Simulation summary

When amorphous Ru37Ta37N26 (without spin, neighbours within 0.45 Å of the summed covalent radii) is calculated with r2SCAN (remark: a learned potential made the glass), the average N–Ru bond length is 2.15 Å, the average Ru-Ru interatomic distance between neighbors is 2.79 Å, the average N–Ta bond length is 2.16 Å, the average Ru–Ta bond length is 2.88 Å and the average Ta-Ta interatomic distance between neighbors is 3.23 Å.